{"formula": "Bi3SbAs2", "sg": "#8", "xc": "DFT-r2SCAN", "net magnetic moment μ [Bohr magnetons per atom]": 0.00}
{"formula": "ScAs2S2", "sg": "R-3m", "xc": "rev-vdW-DF2", "net magnetic moment μ [Bohr magnetons per atom]": 0.00}
{"formula": "Y3AlTe4Se2", "sg": "#36", "xc": "r2SCAN+rVV10", "net magnetic moment μ [Bohr magnetons per atom]": 0.00}
{"formula": "SrRhSi3", "sg": "I4mm", "xc": "DFT-r2SCAN", "net magnetic moment μ [Bohr magnetons per atom]": 0.00}